* SnSi4 (I-4m2), +2% biaxial strain in the (001) plane: HSE06 hybrid DFT computed band gap 0.73 eV
* Mn₃P (I-4, #82), +0.8% uniaxial strain along [001]: r2SCAN meta-GGA magnetic moment 2.36 μB per atom
* SiGeC2 (P3m1): GFN1-xTB (tight binding) electron effective mass 0.78 electron masses
* WNi₅Al₄ (P4/mmm, #123): DFT (PBEsol) formation energy -0.52 eV per atom
* RbNCO (R3m, #160): GW (G0W0@r²SCAN) computed band gap 7.55 eV
* Sr₄PBiSe (I4mm, #107): r2SCAN meta-GGA computed band gap 0.67 eV
* NaIn₂I₃ (Immm, #71): LAK hole mass (harmonic mean over directions) 0.529 m_e
* LuV₂ (P6/mmm, #191): DFT (PBEsol) bulk modulus 114 GPa